- As$_5$Ga$_8$P$_3$ (#160), V$_\text{As}$ (q = 0) defect (site 3 of 5), 48-site supercell: DFT-PBEsol calculated energy gap between occupied and unoccupied states 0.000 eV
- Al$_6$GaSb$_7$ (#160), V$_\text{Sb}$ (q = 0) defect (site 2 of 7), 42-site supercell: optB88-vdW calculated energy gap between occupied and unoccupied states 0.000 eV
- Ga7NP3As3 (Cm), Si substituting for P (site 2 of 3), 1 in 9: DFT-r2SCAN calculated energy gap between occupied and unoccupied states 0.000 eV
- Cd$_3$Hg$_2$Se$_2$Te$_3$ (#8), In$_\text{Cd}$ defect (next to 4 Te), 1/9 substitution: DFT-HSE06 calculated energy gap between occupied and unoccupied states 0.000 eV
- Mg3Cd2HgS6 (P3m1), Au substituting for Hg, 1 in 4: M06-SX calculated energy gap between occupied and unoccupied states 0.000 eV
- MgHg3SeTe3 (R3m), S substituting for Te (next to 1 Hg and 3 Mg), 1 in 12: DFT (LDA) calculated energy gap between occupied and unoccupied states 0.000 eV
- β-stannous telluride, Tl$_\text{Sn}$ defect, 1/16 substitution: DFT-HSE06 calculated energy gap between occupied and unoccupied states 0.000 eV
- KTe$_2$Tl (#140), As$_\text{Te}$ defect, 1/16 substitution: optPBE-vdW calculated energy gap between occupied and unoccupied states 0.049 eV
- rock salt lead monosulfide, Sb$_\text{S}$ defect, 25% Sb-doped: DFT-HSE06 calculated energy gap between occupied and unoccupied states 0.000 eV
- HfSSe$_9$Sn$_4$, P$_\text{Se}$ defect (site 2 of 9) in a sheet, 1/18 substitution: AM05 calculated energy gap between occupied and unoccupied states 0.000 eV
- BiNaO$_6$Sc$_2$ (#146), V$_\text{O}$ (q = 0) defect (4-fold site), 40-site supercell: DFT-PBEsol calculated energy gap between occupied and unoccupied states 0.912 eV
- Ga3AlPAs3 (P3m1), S substituting for P, 1 in 4: HSE12 calculated energy gap between occupied and unoccupied states 0.000 eV